DFT results

rhombohedral Zr2Nb2C3 (R-3m), spin-orbit: if heavy
functional: r2SCAN with the coupling to phonons
electronic heat capacity coefficient calculated with r2SCAN, after any correction for spin-orbit interaction: 5.27 mJ/(mol K²)

hexagonal Sc2TiGeN2 (P6_3/mmc)
functional: DFT-r2SCAN
magnetization M: 0.00 Bohr magnetons per atom